Calculations on monoclinic CdZn$_2$HgSe$_3$Te (space group Cm, #8) (Cm order with 50% unlike pairs) with HSE yield a relative energy vs. the Cm ordering with 67% heteroatomic pairs of 6.410 meV per atom.
With GGA-PBEsol, we obtain for monoclinic Cs$_3$PSeS$_2$ (space group Cm, #8) (Cm order with 33% unlike pairs) a relative energy vs. the Cm ordering with 67% heteroatomic pairs of 0.503 meV per atom.